r2SCAN+rVV10 run on BiSbTe3 in P2/m, Sc on Bi's site, an ordered alloy finished: nearest-neighbour Sc–Te distance, charge state 0 = 2.96 Å, displacement of Sc from the lattice site in charge state 0 = 0.22 Å